r²SCAN run on Sr₃TeS₂ in P-3m1 finished: crystallographic density Dx = 4.10 g/cm³, E_compound − E_competing phases = 38 meV per atom, cohesive energy Ec = 4.55 eV/atom